r2SCAN + SOC run on CsYGe2Cl8 [P-1, #2] finished: valence spin splitting = 0.00 meV, valence spin splitting coefficient α = 0.00 eV Å, conduction spin splitting = 0.00 meV, conduction spin splitting coefficient α = 0.00 eV Å
r2SCAN+rVV10 run on YAuS2 [P63/mmc, #194] finished: field gradient Vzz (Y) = 2.45 ×10²¹ V/m², field gradient's asymmetry (Y) = 0.00, field gradient Vzz (S) = 7.27 ×10²¹ V/m², field gradient's asymmetry (S) = 0.00, quadrupole coupling size (S) = 12.2 MHz, highest NQR line (S) = 6.10 MHz
r²SCAN run on Fe3Ge [Pm-3m, #221] finished: absorption of a small sphere in water (400 to 700 nm) = 18 μm²/μm³, absorption of a small sphere in water (700 to 1350 nm) = 5.2 μm²/μm³
r²SCAN run on Mg5PtAg4 [P4/mmm, #123] finished: nearest neighbours (Mg–Pt) = 2.73 Å, nearest neighbours (Mg–Ag) = 2.85 Å